Task: estimate the an independent-particle absorption spectrum (PBE, shifted to HSE06's gap) result for PrLuO3 [Cmcm] (gap: HSE06, wavelength: 589, thickness: 500) (remark: 4f levels left out).
Answer: calculated height of the onset of absorption above the band gap 0.84 eV, spread of the onset of absorption between polarisations 0.05 eV, absorption coefficient at 589 nm 0.00 per μm, limiting solar efficiency of a film 500 nm thick 0.0 %, refractive index at 589 nm 2.16 and birefringence at 589 nm 0.101

Q: What does an independent-particle absorption spectrum (r2SCAN, shifted to HSE06's gap) give for KNaAg2(CO3)2 [Cm] (gap: HSE06, wavelength: 589, thickness: 500)?
A: The calculated height of the onset of absorption above the band gap is 0.07 eV, the spread of the onset of absorption between polarisations is 1.07 eV, the absorption coefficient at 589 nm is 0.00 per μm, the limiting solar efficiency of a film 500 nm thick is 4.6 % and the Abbe number is 15.0.

Task: estimate the an independent-particle absorption spectrum (r2SCAN+rVV10, shifted to HSE06's gap) result for CsTl4BrF4 [Cmmm] (gap: HSE06, wavelength: 589, thickness: 500).
Answer: calculated height of the onset of absorption above the band gap 0.05 eV, spread of the onset of absorption between polarisations 0.40 eV, absorption coefficient at 589 nm 0.00 per μm, limiting solar efficiency of a film 500 nm thick 0.6 %, refractive index at 589 nm 2.05 and birefringence at 589 nm 0.054

Task: estimate the an independent-particle absorption spectrum (r2SCAN+U, shifted to HSE06's gap) result for ferrous oxide [C2/m] (gap: HSE06, wavelength: 589, thickness: 500).
Answer: calculated height of the onset of absorption above the band gap 0.74 eV, refractive index at 589 nm 1.86 and birefringence at 589 nm 0.132
When FeO (Fm-3m) is measured, the refractive index is 2.32 (at 589 nm, approximate value).

Task: estimate the an independent-particle absorption spectrum (r2SCAN+U, shifted to HSE06's gap) result for MnHfF6 [Pmn21] (gap: HSE06, wavelength: 589, thickness: 500).
Answer: calculated height of the onset of absorption above the band gap 0.09 eV, spread of the onset of absorption between polarisations 0.38 eV, absorption coefficient at 589 nm 0.00 per μm, limiting solar efficiency of a film 500 nm thick 0.0 % and Abbe number 82.9

Task: estimate the an independent-particle absorption spectrum (r2SCAN, shifted to HSE06's gap) result for NaMgP [Pnma] (gap: HSE06, wavelength: 400, thickness: 500).
Answer: calculated height of the onset of absorption above the band gap 0.08 eV, spread of the onset of absorption between polarisations 0.14 eV, absorption coefficient at 400 nm 5.69 per μm, limiting solar efficiency of a film 500 nm thick 10.1 %, refractive index at 400 nm 3.56 and birefringence at 400 nm 0.239

Q: What does an independent-particle absorption spectrum (r2SCAN+rVV10, shifted to G0W0's gap) give for zinc-blende MgSe [F-43m] (gap: G0W0, wavelength: 589, thickness: 500)?
A: The calculated height of the onset of absorption above the band gap is 0.01 eV, the spread of the onset of absorption between polarisations is 0.00 eV, the absorption coefficient at 589 nm is 0.00 per μm, the limiting solar efficiency of a film 500 nm thick is 0.0 %, the refractive index at 589 nm is 2.05 and the birefringence at 589 nm is 0.000.
As measured, MgSe (rock salt, Fm-3m) has a refractive index of 2.44 (at 589 nm).

Task: estimate the an independent-particle absorption spectrum (r2SCAN+rVV10, shifted to HSE06's gap) result for SrCuSF [P4/nmm] (gap: HSE06, wavelength: 589, thickness: 500).
Answer: calculated height of the onset of absorption above the band gap 0.06 eV, spread of the onset of absorption between polarisations 0.73 eV, absorption coefficient at 589 nm 0.00 per μm, limiting solar efficiency of a film 500 nm thick 4.2 %, refractive index at 589 nm 2.31 and birefringence at 589 nm 0.155

Task: estimate the an independent-particle absorption spectrum (r2SCAN, shifted to HSE06's gap) result for fergusonite lutetium tantalate [C2/c] (gap: HSE06, wavelength: 589, thickness: 500).
Answer: calculated height of the onset of absorption above the band gap 0.27 eV, spread of the onset of absorption between polarisations 0.15 eV, absorption coefficient at 589 nm 0.00 per μm, limiting solar efficiency of a film 500 nm thick 0.0 %, refractive index at 589 nm 2.10 and birefringence at 589 nm 0.104

Q: What does an independent-particle absorption spectrum (r2SCAN, shifted to HSE06's gap) give for Rb3InV2O8 [P-3m1] (gap: HSE06, wavelength: 589, thickness: 500)?
A: The calculated height of the onset of absorption above the band gap is 0.13 eV, the spread of the onset of absorption between polarisations is 0.06 eV, the absorption coefficient at 589 nm is 0.00 per μm, the limiting solar efficiency of a film 500 nm thick is 0.0 %, the refractive index at 589 nm is 1.88 and the birefringence at 589 nm is 0.052.

Task: estimate the an independent-particle absorption spectrum (r2SCAN+rVV10, shifted to HSE06's gap) result for Cs2KAuF6 [P4/mmm] (gap: HSE06, wavelength: 589, thickness: 500).
Answer: calculated height of the onset of absorption above the band gap 4.34 eV, absorption coefficient at 589 nm 0.00 per μm, limiting solar efficiency of a film 500 nm thick 2.8 %, refractive index at 589 nm 1.58 and birefringence at 589 nm 0.101

Task: estimate the an independent-particle absorption spectrum (r2SCAN+rVV10, shifted to HSE06's gap) result for NaIn4Br5 [Immm] (gap: HSE06, wavelength: 589, thickness: 500).
Answer: calculated height of the onset of absorption above the band gap 0.71 eV, refractive index at 589 nm 2.95 and birefringence at 589 nm 0.312